{"formula": "TiRh3Zn2 intermetallic", "sg": "Cmmm", "xc": "r2SCAN", "number of electrons in occupied 3d states per Ti atom": 2.7, "centroid of the occupied Ti 3d PDOS (EF = 0) [eV]": -2.70, "number of electrons in occupied 4d states per Rh atom": 8.5, "centroid of the occupied Rh 4d PDOS (EF = 0) [eV]": -2.57, "number of electrons in occupied 3d states per Zn atom": 10, "centroid of the occupied Zn 3d PDOS (EF = 0) [eV]": -6.96}
{"formula": "AgAu3Sn2 intermetallic", "sg": "Cmcm", "xc": "r2SCAN", "N(EF) [per eV per atom]": 0.34}
{"formula": "La4Sb3O4", "sg": "Amm2", "xc": "r2SCAN", "colour parameter L*": 64, "color coordinate a*": -10, "CIELAB b*": -8, "C* value in CIELAB color space": 13}
{"formula": "Pt2Al intermetallic", "sg": "Pnma", "xc": "r2SCAN", "ε2^inter(0.5 eV)": 54, "ε2^inter(0.75 eV)": 47, "ε2^inter(1 eV)": 33, "ε2^inter(1.25 eV)": 33, "ε2^inter(1.5 eV)": 32, "ε2^inter(2 eV)": 22}
{"formula": "CuZn2SbSe4", "sg": "I-42m", "xc": "r²SCAN+rVV10", "Cu-site Vzz [×10²¹ V/m²]": -0.69, "(Vxx − Vyy)/Vzz at the Cu site": 0.00, "Cu NQCC (absolute value) [MHz]": 3.66, "highest nuclear quadrupole resonance frequency of copper [MHz]": 1.83, "Zn-site Vzz [×10²¹ V/m²]": 1.35, "(Vxx − Vyy)/Vzz at the Zn site": 0.00}
{"formula": "Sc6CoAl2 intermetallic", "sg": "P-62m", "xc": "r2SCAN", "logarithmic volume derivative of the magnetic moment": 0.54, "incompressibility K [GPa]": 73.6}
{"formula": "lithium yttrium hafnium selenide Li3Y3HfSe8", "sg": "R-3m", "xc": "r²SCAN shifted to the HSE06 gap", "RI at 589 nm (polarization ⊥ c)": 2.82, "n (E ∥ c, λ = 589 nm)": 2.58}
{"formula": "titanium cobalt rhodium arsenide Ti2CoRhAs2", "sg": "Pm", "xc": "r²SCAN shifted to the HSE06 gap", "computed offset of the absorption onset above the band gap [eV]": 0.67, "direct-transition absorption onset at α = 10 × 10⁴ cm⁻¹ [eV]": 2.32, "direct-transition absorption coefficient α(589 nm) [per μm]": 3.4, "η_max of an ideal 0.5 μm thick solar cell (direct transitions only) [%]": 15.3}